Simulation summary

MgNi2Pt9 in P4/mmm; r²SCAN; field gradient Vzz (Mg) 0.02 ×10²¹ V/m²
C12H10Cl2Cu2N2 in No. 14; r2SCAN+rVV10; elastic constant (C44) 5.2 GPa; elastic constant (C55) 4.2 GPa; elastic constant (C66) 2.5 GPa; elastic constant (C15) 0.3 GPa; elastic constant (C25) -2.1 GPa; elastic constant (C35) 1.7 GPa
Y3Mg2C in Cmmm; r²SCAN; net magnetic moment 0.3 μB/atom
TaMoB in No. 63; r²SCAN; formation energy -0.6 eV/atom
Mg3Ru3Ga2B in P-62m; r²SCAN; wavelength (dip in reflectance) 440 nm; reflectance (dip in reflectance) 43 %
CsBiF6 in R-3; r²SCAN; mean electron effective mass 1.40 m_e
La2Ni12P5 in No. 11; r²SCAN; states at the Fermi level per eV per atom of its element (La 5d) 0.44; states at the Fermi level per eV per atom of its element (La 4f) 0.081; states at the Fermi level per eV per atom of its element (Ni 3d) 0.74; states at the Fermi level per eV per atom of its element (P 3p) 0.40
HfVB4 in No. 191; r²SCAN; absorption of a small sphere in water (400 to 700 nm) 17 μm²/μm³; absorption of a small sphere in water (700 to 1350 nm) 4.9 μm²/μm³
VFe6Al5 in P2/m; r²SCAN; elastic constant (C11) 263 GPa; elastic constant (C12) 75.2 GPa; elastic constant (C13) 3.6 GPa; elastic constant (C22) 229 GPa; elastic constant (C23) 67.5 GPa; elastic constant (C33) 254 GPa
Li2Al2Te3Se in No. 5; HSE; calculated band gap 3.1 eV
NaBa2CuH6 in No. 225; r²SCAN; nearest neighbours (Cu–H) 1.83 Å; nearest neighbours (Na–H) 2.23 Å; nearest neighbours (Ba–H) 2.88 Å
LaAu2Ga2 in P4/nmm; r²SCAN; electrons per atom (filled shells, La 5d) 2.1; band centre from the Fermi level (filled shells, La 5d) -2.44 eV; electrons per atom (filled shells, La 4f) 0.2; band centre from the Fermi level (filled shells, La 4f) -1.93 eV; electrons per atom (filled shells, Au 5d) 9.5; band centre from the Fermi level (filled shells, Au 5d) -5.15 eV
Sc2Zn3 in Cmcm; r²SCAN; nearest neighbours (Zn–Zn) 2.46 Å; nearest neighbours (Sc–Zn) 2.87 Å
Li2NbI6 in No. 148; r2SCAN+rVV10; net magnetic moment 0.1 μB/atom
Ra2SrRhO6 in No. 225; r2SCAN shifted to the HSE06 gap; direct absorption at 589 nm 32 per μm; efficiency of an ideal solar cell 0.5 μm thick by direct absorption 23.1 %
KHTeOF4 in No. 4; r²SCAN; bulk modulus 20 GPa